Computed values

1. NiZrSi [#74]: hybrid DFT (HSE06) density of states within about 0.2 eV of the Fermi level 0.511 states/eV per atom, shear modulus (Hill average) 107.5 GPa, Young's modulus (Hill average) 268.5 GPa, Poisson's ratio (Hill average) 0.249, longitudinal speed of sound in a polycrystal 6.820 km/s, transverse speed of sound in a polycrystal 3.941 km/s
2. ZrLiNaSe3 [#12]: LDA (VWN) hole mass (harmonic mean over directions) 0.399 m_e